Calculated properties

Ge dangling bond bonded to two Si atoms and one Ge atom near the interface between SiO2 and fully relaxed Si0.75Ge0.25(001), 1.4 Å into the Si0.75Ge0.25 from interface 1, total charge +1, reaction: Ge-H + H on an anion → bare Ge + H2 | r2SCAN (remark: one path at one site in one model; the same calculation in HSE06 missed its lab check) | ETS relative to isolated DB⁰ + H2(g) + h⁺ at the Si0.75Ge0.25 VBM 0.62 eV | energy of the reaction end point, taking the isolated charge-neutral dangling bond plus H2(g) plus a hole at the Si0.75Ge0.25 VBM as zero 0.29 eV